DFT results

We ran r²SCAN+rVV10 on tetragonal Sr10Bi4O3 (space group I4/mmm, tetragonal) and found that its mean atomic volume is 29.0 Å³/atom.
We ran the study of a defect (r²SCAN, against HSE06's band edges) on B on Si's site in BaSiN2 (space group Cmce) and found that its defect formation energy E_f (EF at midgap, most favorable chemical potentials) is 1.56 eV.
We ran r2SCAN meta-GGA on orthorhombic Pb5ZrTi4O15 (space group Cmm2, orthorhombic) and found that its magnetic moment per atom is 0.00 μ_B/atom.
When cubic Hf6Rh7Ga16 (space group Fm-3m, cubic) is calculated with r2SCAN meta-GGA, the magnetic moment per atom is 0.00 μ_B/atom.